Computed values

[r2SCAN+rVV10] trigonal La4Mg2P3S2 (P-3m1): contrast of the reflectance between polarisations at 555 nm = 2 points
[r²SCAN] hexagonal Tb2Fe3Al (P63/mmc): energy of formation = -0.14 eV/atom
[HSE] LiAgF4 (C2/c): calculated least direct gap = 3.52 eV
[r²SCAN] orthorhombic V4CN2 (Cmmm): energy of formation = -0.98 eV/atom
[r²SCAN] monoclinic Hf3Be2C4 (100) surface (C2/c): ionization energy = 4.20 eV
[HSE] orthorhombic Li3UO3N (Imm2): calculated band gap = 2.89 eV
[HSE] triclinic YZr3Ni5Sb5 (P1): calculated least direct gap = 1.21 eV, calculated band gap with spin-orbit coupling = 0.68 eV
[r2SCAN+D4] trigonal Sb2Se (P-3m1): energy of formation = -0.14 eV/atom